| crystal | case | theory | remark | result |
|---|---|---|---|---|
| bare W(110) | C atom (bonded to 3 H and C; one of 3 alike) of intact adsorbed (2,4-dimethylpentadienyl)(ethylcyclopentadienyl)ruthenium, coverage 0.88 per nm² | r2SCAN+rVV10 | partly dissociated, with a bond stretched by over 18% | minimum C–H bond length 1.09 Å; C-H bond length (max) 1.10 Å; bond distance R(C–C) 1.51 Å; height z (z = 0 at the top heavy atom of the adsorbate-free surface) 3.5 Å |
| gas-phase dissociative ionization e⁻ + AsH2(NHtBu) → AsH(NHtBu)⁺ + H + 2 e⁻ | - | PBE0-D3(BJ)//ωB97X-D3(BJ) | not checked against measurements | thermodynamic threshold (T = 0 K) 9.49 eV |